formula, space group, system, theory, remark, result
MoScV4, #216, on the lattice of ScMoCr4, PET-OMat-S (machine-learned potential), without LO-TO splitting, highest zone-center phonon 392 cm-1
CaFe2Si2, #139, -2% uniaxial strain along [100], DFT (PBEsol), without LO-TO splitting, highest zone-center phonon 420 cm-1
Pd3PtS8, #164, -, r²SCAN+rVV10, doubtful: it includes the strain energy of another functional's geometry, formation energy -0.37 eV/atom
ordered SbSeBr0.25Cl0.75, #156, "-3.6% uniaxial strain along [1-100], other dimensions held", rVV10, -, lowest optical phonon at the zone centre (negative if imaginary) 53.06 cm⁻¹
Lu3S8Y, #1, on the lattice of YSc3S8, hybrid DFT (HSE06), -, computed band gap 2.58 eV
GdHO, #129, -, hybrid DFT (HSE06), -, formation energy -2.27 eV/atom
Mo2Ru3, #139, on the lattice of V2Ru3, DFT (r2SCAN), -, computed band gap 0.00 eV
AgMgZn2, #139, -, DFT (PBEsol), -, bulk modulus 81 GPa